Computed values

r²SCAN+rVV10 run on amorphous In89Si11 oxide (remark: a learned potential made the glass; this method failed its lab check; its conductivities tend to be low) finished: Allen–Feldman κ at 600 K = 0.804 W/m·K
r²SCAN+rVV10 run on a-SiAlZrOx (Si:Al:Zr = 69:20:11) (remark: a learned potential made the glass; this method failed its lab check; its conductivities tend to be low) finished: Allen–Feldman κ at 600 K = 1.03 W/m·K
r²SCAN+rVV10 run on a-GeS (atomic ratio Ge:S = 25:75) (remark: a learned potential made the glass; this method failed its lab check; its conductivities tend to be low) finished: Allen–Feldman κ at 600 K = 0.185 W/m·K
r²SCAN+rVV10 run on a-AlMgGeSiOx (Al:Mg:Ge:Si = 61:17:14:8) (remark: a learned potential made the glass; this method failed its lab check; its conductivities tend to be low) finished: Allen–Feldman κ at 600 K = 1.51 W/m·K
r²SCAN+rVV10 run on a-SnZnMgGaOx (Sn:Zn:Mg:Ga = 31:30:24:15) (remark: a learned potential made the glass; this method failed its lab check; its conductivities tend to be low) finished: Allen–Feldman κ at 600 K = 0.964 W/m·K
r²SCAN+rVV10 run on a-Zn-Ga-In-O (cation ratio Zn:Ga:In = 79:13:8) (remark: a learned potential made the glass; this method failed its lab check; its conductivities tend to be low) finished: Allen–Feldman κ at 600 K = 0.840 W/m·K
r²SCAN+rVV10 run on a-ZrTiLaSrOx (Zr:Ti:La:Sr = 41:25:23:11) (remark: a learned potential made the glass; this method failed its lab check; its conductivities tend to be low) finished: Allen–Feldman κ at 600 K = 0.969 W/m·K
r²SCAN+rVV10 run on a-SiC (atomic ratio Si:C = 5:95, mass density 3.450 g cm⁻³) (remark: a learned potential made the glass; the glass is under strong stress; this method failed its lab check; its conductivities tend to be low) finished: Allen–Feldman κ at 600 K = 3.57 W/m·K
r²SCAN+rVV10 run on a-SnInWZnOx (Sn:In:W:Zn = 68:18:8:6) (remark: a learned potential made the glass; this method failed its lab check; its conductivities tend to be low) finished: Allen–Feldman κ at 100 K = 0.424 W/m·K, Allen–Feldman κ at 150 K = 0.561 W/m·K, Allen–Feldman κ at 200 K = 0.657 W/m·K, Allen–Feldman κ at 250 K = 0.723 W/m·K, Allen–Feldman κ at 400 K = 0.827 W/m·K, Allen–Feldman κ at 500 K = 0.859 W/m·K
r²SCAN+rVV10 run on a-(Ga₀.₆₂In₀.₃₈)₂O₃ (remark: a learned potential made the glass; this method failed its lab check; its conductivities tend to be low) finished: Allen–Feldman κ at 600 K = 0.916 W/m·K
r²SCAN+rVV10 run on a-InGaWOx (In:Ga:W = 50:31:19) (remark: a learned potential made the glass; this method failed its lab check; its conductivities tend to be low) finished: Allen–Feldman κ at 100 K = 0.393 W/m·K, Allen–Feldman κ at 150 K = 0.505 W/m·K, Allen–Feldman κ at 200 K = 0.579 W/m·K, Allen–Feldman κ at 250 K = 0.631 W/m·K, Allen–Feldman κ at 400 K = 0.712 W/m·K, Allen–Feldman κ at 500 K = 0.738 W/m·K
r²SCAN+rVV10 run on a-ZrYOx (Zr:Y = 91:9) (remark: a learned potential made the glass; this method failed its lab check; its conductivities tend to be low) finished: Allen–Feldman κ at 100 K = 0.513 W/m·K, Allen–Feldman κ at 150 K = 0.738 W/m·K, Allen–Feldman κ at 200 K = 0.897 W/m·K, Allen–Feldman κ at 250 K = 1.01 W/m·K, Allen–Feldman κ at 400 K = 1.17 W/m·K, Allen–Feldman κ at 500 K = 1.22 W/m·K
r²SCAN+rVV10 run on a-C:H (49 at.% H, mass density 1.513 g cm⁻³) (remark: a learned potential made the glass; this method failed its lab check; its conductivities tend to be low) finished: Allen–Feldman κ at 600 K = 0.904 W/m·K
r²SCAN+rVV10 run on amorphous Zn61Sn39 oxide (remark: a learned potential made the glass; this method failed its lab check; its conductivities tend to be low) finished: Allen–Feldman κ at 100 K = 0.461 W/m·K, Allen–Feldman κ at 150 K = 0.604 W/m·K, Allen–Feldman κ at 200 K = 0.701 W/m·K, Allen–Feldman κ at 250 K = 0.767 W/m·K, Allen–Feldman κ at 400 K = 0.868 W/m·K, Allen–Feldman κ at 500 K = 0.898 W/m·K
r²SCAN+rVV10 run on a-Ge–Se–S (28 at.% Ge, 39 at.% Se and 33 at.% S) (remark: a learned potential made the glass; this method failed its lab check; its conductivities tend to be low) finished: Allen–Feldman κ at 600 K = 0.145 W/m·K
r²SCAN+rVV10 run on amorphous Sn45Zn28Ga19In8 oxide (remark: a learned potential made the glass; this method failed its lab check; its conductivities tend to be low) finished: Allen–Feldman κ at 600 K = 0.912 W/m·K
r²SCAN+rVV10 run on a-Si₀.₉₁₃N₀.₀₈₇:H (8 at.% H, mass density 2.337 g cm⁻³) (remark: a learned potential made the glass; this method failed its lab check; its conductivities tend to be low) finished: Allen–Feldman κ at 100 K = 0.434 W/m·K, Allen–Feldman κ at 150 K = 0.570 W/m·K, Allen–Feldman κ at 200 K = 0.648 W/m·K, Allen–Feldman κ at 250 K = 0.695 W/m·K, Allen–Feldman κ at 400 K = 0.757 W/m·K, Allen–Feldman κ at 500 K = 0.773 W/m·K
r²SCAN+rVV10 run on a-AlSiOx (Al:Si = 92:8) (remark: a learned potential made the glass; this method failed its lab check; its conductivities tend to be low) finished: Allen–Feldman κ at 100 K = 0.559 W/m·K, Allen–Feldman κ at 150 K = 0.911 W/m·K, Allen–Feldman κ at 200 K = 1.19 W/m·K, Allen–Feldman κ at 250 K = 1.39 W/m·K, Allen–Feldman κ at 400 K = 1.74 W/m·K, Allen–Feldman κ at 500 K = 1.86 W/m·K
r²SCAN+rVV10 run on a-Si-Al-O-N (cation ratio Si:Al = 95:5, N/(N+O) = 0.37) (remark: a learned potential made the glass; this method failed its lab check; its conductivities tend to be low) finished: Allen–Feldman κ at 100 K = 0.429 W/m·K, Allen–Feldman κ at 150 K = 0.641 W/m·K, Allen–Feldman κ at 200 K = 0.797 W/m·K, Allen–Feldman κ at 250 K = 0.913 W/m·K, Allen–Feldman κ at 400 K = 1.12 W/m·K, Allen–Feldman κ at 500 K = 1.20 W/m·K
r²SCAN+rVV10 run on a-SiCaOx (Si:Ca = 53:47) (remark: a learned potential made the glass; this method failed its lab check; its conductivities tend to be low) finished: Allen–Feldman κ at 600 K = 0.936 W/m·K
r²SCAN+rVV10 run on amorphous Zn65W20Ga15 oxide (remark: a learned potential made the glass; this method failed its lab check; its conductivities tend to be low) finished: Allen–Feldman κ at 600 K = 0.684 W/m·K
r²SCAN+rVV10 run on amorphous tin zinc oxide (Sn₀.₆Zn₀.₄O₁.₆) (remark: a learned potential made the glass; this method failed its lab check; its conductivities tend to be low) finished: Allen–Feldman κ at 600 K = 0.954 W/m·K
r²SCAN+rVV10 run on a-As–Se (28 at.% As and 72 at.% Se) (remark: a learned potential made the glass; this method failed its lab check; its conductivities tend to be low) finished: Allen–Feldman κ at 600 K = 0.142 W/m·K
r²SCAN+rVV10 run on amorphous Ge21Sn12Se67 (remark: a learned potential made the glass; this method failed its lab check; its conductivities tend to be low) finished: Allen–Feldman κ at 600 K = 0.149 W/m·K
r²SCAN+rVV10 run on a-SiTiAlZrOx (Si:Ti:Al:Zr = 61:25:8:6) (remark: a learned potential made the glass; this method failed its lab check; its conductivities tend to be low) finished: Allen–Feldman κ at 100 K = 0.450 W/m·K, Allen–Feldman κ at 150 K = 0.619 W/m·K, Allen–Feldman κ at 200 K = 0.736 W/m·K, Allen–Feldman κ at 250 K = 0.820 W/m·K, Allen–Feldman κ at 400 K = 0.972 W/m·K, Allen–Feldman κ at 500 K = 1.03 W/m·K
r²SCAN+rVV10 run on a-Si-Sr-O-N (cation ratio Si:Sr = 93:7, N/(N+O) = 0.67) (remark: a learned potential made the glass; this method failed its lab check; its conductivities tend to be low) finished: Allen–Feldman κ at 600 K = 1.45 W/m·K
r²SCAN+rVV10 run on a-SiN (atomic ratio Si:N = 45:55, mass density 3.016 g cm⁻³) (remark: a learned potential made the glass; this method failed its lab check; its conductivities tend to be low) finished: Allen–Feldman κ at 600 K = 1.81 W/m·K
r²SCAN+rVV10 run on a-Ge–Sb–Te (16 at.% Ge, 48 at.% Sb and 36 at.% Te) (remark: a learned potential made the glass; this method failed its lab check; its conductivities tend to be low) finished: Allen–Feldman κ at 600 K = 0.147 W/m·K
r²SCAN+rVV10 run on a-Si-Sr-Al-Zr-O-N (cation ratio Si:Sr:Al:Zr = 28:26:23:23, N/(N+O) = 0.44) (remark: a learned potential made the glass; this method failed its lab check; its conductivities tend to be low) finished: Allen–Feldman κ at 100 K = 0.371 W/m·K, Allen–Feldman κ at 150 K = 0.507 W/m·K, Allen–Feldman κ at 200 K = 0.604 W/m·K, Allen–Feldman κ at 250 K = 0.675 W/m·K, Allen–Feldman κ at 400 K = 0.797 W/m·K, Allen–Feldman κ at 500 K = 0.838 W/m·K
r²SCAN+rVV10 run on amorphous Si37B34P29 oxide (remark: a learned potential made the glass; this method failed its lab check; its conductivities tend to be low) finished: Allen–Feldman κ at 100 K = 0.369 W/m·K, Allen–Feldman κ at 150 K = 0.506 W/m·K, Allen–Feldman κ at 200 K = 0.606 W/m·K, Allen–Feldman κ at 250 K = 0.682 W/m·K, Allen–Feldman κ at 400 K = 0.825 W/m·K, Allen–Feldman κ at 500 K = 0.882 W/m·K
r²SCAN+rVV10 run on a-SiYAlOx (Si:Y:Al = 47:31:22) (remark: a learned potential made the glass; this method failed its lab check; its conductivities tend to be low) finished: Allen–Feldman κ at 100 K = 0.417 W/m·K, Allen–Feldman κ at 150 K = 0.575 W/m·K, Allen–Feldman κ at 200 K = 0.685 W/m·K, Allen–Feldman κ at 250 K = 0.763 W/m·K, Allen–Feldman κ at 400 K = 0.896 W/m·K, Allen–Feldman κ at 500 K = 0.942 W/m·K
r²SCAN+rVV10 run on a-SiBAlGeOx (Si:B:Al:Ge = 29:27:25:19) (remark: a learned potential made the glass; this method failed its lab check; its conductivities tend to be low) finished: Allen–Feldman κ at 600 K = 0.868 W/m·K